r2SCAN meta-GGA run on amorphous SnZnO_x with Sn/Zn = 1/2 (atomic ratio) (remark: a learned potential made the glass; not checked against measurements) finished: fraction of 3-fold coordinated Zn atoms = 4 %, fraction of 4-fold coordinated Zn atoms = 69 %, fraction of 5-fold coordinated Zn atoms = 27 %, fraction of 6-fold coordinated Zn atoms = 0 %
r2SCAN meta-GGA run on 1:4:1 amorphous In-Ga-Zn oxide (In:Ga:Zn atomic ratio) (remark: a learned potential made the glass) finished: fraction of 3-fold coordinated Zn atoms = 1 %, fraction of 4-fold coordinated Zn atoms = 67 %, fraction of 5-fold coordinated Zn atoms = 32 %